Computed values

[r2SCAN] Cd2GeSiO6 in R3, Bi substituting for Si, 1 in 4: substitution energy = 6.7 eV